How well do first-principles methods describe Pa (I4/mmm)?

### Lattice constant a
| source | value | notes |
|---|---|---|
| experiment | 3.935 Å | tetragonal, 298 K |
| experiment | 3.925 Å | tetragonal, 298 K |
| experiment | 3.921 Å | α, 298 K |
| experiment | 3.92 Å | tetragonal (A26) |
| r2SCAN | 3.929 Å | calculated |
| PBEsol | 3.863 Å | calculated |

### Cohesive energy
| source | value | notes |
|---|---|---|
| experiment | 563 kJ/mol, or 5.84 eV per atom | sublimation enthalpy to atoms |
| experiment | 132 kcal/mol, or 5.72 eV per atom | enthalpy of atomization at 300 K |
| experiment | 607 kJ/mol, or 6.29 eV per atom | atomisation enthalpy at 298 K |
| r2SCAN | 6.37 eV/atom | calculated |